Computed values

r2SCAN gives a neutral Cd vacancy (next to 2 Se and 2 Te) in Cd8SSe2Te5 [Pmm2] (32-atom cell, from the pure elements) a formation energy of 3.03 eV. MACE-MPA-0 (machine-learned potential) gives a neutral vacancy on the platinum sublattice (V_Pt) in HfPtGa6 [R-3m] (32-atom host supercell, chemical potentials taken from the elemental phases) a formation energy of 2.26 eV. r2SCAN+rVV10 predicts that a neutral indium-on-lead antisite (In_Pb) (site 2 of 2) in LiInPb2O6 [R3] (30-atom host supercell, chemical potentials taken from the elemental phases) (remark: doubtful: it includes the strain energy of another functional's geometry) has a formation energy of -0.04 eV. PBEsol+D3(BJ) gives a neutral Ga vacancy (site 6 of 6) in Ga6PAs2Sb3 [P1] (24-atom cell, from the pure elements) (remark: doubtful: it includes the strain energy of another functional's geometry) a formation energy of 2.57 eV. r2SCAN predicts that a neutral H interstitial in ZrNbAlC [P-6m2] (32-atom cell, from the pure elements) has a formation energy of -0.30 eV. LDA predicts that a neutral Cu-on-S antisite in LaCu2Bi2S2O4 [I4/mmm] (33-atom cell, from the pure elements) (remark: doubtful: it includes the strain energy of another functional's geometry) has a formation energy of 2.47 eV. r2SCAN+SOC predicts that a neutral silver-on-yttrium antisite (Ag_Y) (next to 4 Se and 2 Te) in YAgSeTe [Cmm2] (32-atom host supercell, chemical potentials taken from the elemental phases) (remark: doubtful: it includes the strain energy of another functional's geometry) has a formation energy of 5.92 eV. PET-OMAD-S (machine-learned potential) predicts that a neutral scandium-on-gold antisite (Sc_Au) (next to 5 Au, 3 Sc and 2 Zr) in ScZr2Au6 [C2/m] (27-atom host supercell, chemical potentials taken from the elemental phases) has a formation energy of 0.79 eV.